## ordered Na₀.₅Li₀.₅YF₄ [#63], neutral vacant fluorine site (Vac_F) (next to 2 Y), cell size N_atoms = 24
r2SCAN results
total spin moment m_s of the cell: 1 Bohr magnetons
maximum local spin moment: 0.074 Bohr magnetons

## Co₃Al₂B₂ (cobalt aluminum boride) [#65], (100) slab, 7.3 Å thick
r2SCAN results
remark: doubtful: it includes the strain energy of another functional's geometry
surface energy per unit area: 2.63 J m-2

## HgAsP [P3m1], (11-20) surface, 10.5 Å film
r2SCAN results
electron work function: 4.76 eV

## WNi₄ intermetallic [#87]
PBEsol+DMFT results
largest long-lived d-shell local moment in the paramagnetic state: 0.085 Bohr magnetons
largest equal-time local magnetic moment of any d shell: 1.043 Bohr magnetons
quasiparticle mass renormalisation: 1.374

## AgTl₂CrCl₆ (silver thallium chromium chloride) [#12]
r2SCAN results
length of lattice vector a: 12.20 Å
b: 7.032 Å
unit-cell parameter c: 7.214 Å

## ordered Hg₀.₁₂₅Zn₀.₈₇₅S [#8], neutral vacant zinc site (Vac_Zn) (site 4 of 7), 32-atom supercell, referenced to the pure elements
r2SCAN results
defect formation energy: 4.54 eV

## Pd₂Si (palladium silicide) [#225], (311) slab, 11.9 Å thick
vdW-DF3-opt2 results
electron work function: 4.83 eV
measured: Pd2Si (P-62m): work function 5.1 eV (approximate mid-value of reported values)

## ZnInF6 [R-3], (11-20) surface, 5.3 Å film
HSE06 results
electron work function: 11.03 eV

## (100)-oriented ordered Mg₀.₅Cd₀.₂₅Zn₀.₂₅O surface [#121], 11.8 Å thick
optB86b-vdW results
theoretical energy gap: 0.18 eV

## CrMo₂Co₅ intermetallic [#65]
r2SCAN results
remark: doubtful
atomic volume: 11.9 Å3/atom

## Al₅Si (aluminum silicide) [#189], (101̄0) slab, 16.9 Å thick
HSE06 results
theoretical energy gap: 0.00 eV

## Hf₄CN₂ [#1]
r2SCAN results
length of lattice vector a: 6.193 Å
b: 6.226 Å
unit-cell parameter c: 6.409 Å
density: 13.20 g/cc
⟨d_NN⟩: 2.231 Å
Hf–neighbour distance averaged over the 4 closest atoms: 2.262 Å

## RuPdO₄ (ruthenium palladium oxide) [#65], (010) slab, 9.5 Å thick
PBEsol+DMFT results
largest long-lived d-shell local moment in the paramagnetic state: 1.784 Bohr magnetons
largest equal-time local magnetic moment of any d shell: 2.295 Bohr magnetons

## MoPt intermetallic [#123]
MEAM (force field) results
remark: doubtful: it relaxed to a cell whose proportions differ from the given one's by over 8%
atomic volume: 14.8 Å3/atom

## Cs2PbBr4 [C2/m], (100) surface, 18.7 Å film
PBEsol results
E_vac − E_CBM: 2.53 eV

## SrAg₂Zn intermetallic [#166], (112̄0) slab, 4.5 Å thick
HSE06 results
density of states N(E) averaged over approximately E_F ± 0.2 eV: 0.260 states/eV per atom

## NpAu₂Si₂ (neptunium gold silicide) [#139], (100) slab, 8.3 Å thick
r2SCAN results
theoretical energy gap: 0.00 eV

## TlHF2 [I4/mcm]
PBEsol results
electron band mass: 0.35 m_e

## CaNi₃Si₂ (calcium nickel silicide) [#191], zirconium atom occupying a calcium lattice site (Zr_Ca), 1-in-6 replacement
r2SCAN results
length of lattice vector a: 5.152 Å
unit-cell parameter c: 3.561 Å
average bond length at the dopant site (18 nearest neighbors): 3.021 Å
volumetric strain based on volume per atom: -1.098 %

## CoAu₂CuSn₄ intermetallic [#156]
PET-OMat-S (machine-learned potential) results
remark: without LO-TO splitting
highest-frequency Γ mode without LO–TO splitting: 230 cm^-1

## CaMg₂S₃ (calcium magnesium sulfide) [#164]
N12 results
lowest zone-center optical phonon frequency (negative if imaginary): 122.1 cm^-1
average electronic part of the relative permittivity: 5.250
long-wavelength index of refraction (isotropic average): 2.291
double refraction (n_e − n_o): 0.009

## MgSc₂Ru₄Al intermetallic [#123], silicon atom occupying an aluminum lattice site (Si_Al), 1-in-4 replacement
HSE03 results
density of states N(E) averaged over approximately E_F ± 0.4 eV: 0.737 states/eV per atom

## BaMg₄GeSi₂ [#123], neutral magnesium on the germanium site (Mg_Ge), cell size N_atoms = 32
PBEsol results
density of states N(E) averaged over approximately E_F ± 0.4 eV: 0.249 states/eV per atom

## TiNb7 [I4/mmm], (100) surface, 9.2 Å film
PET-OMAD-S (machine-learned potential) results
surface energy per unit area: 2.04 J m-2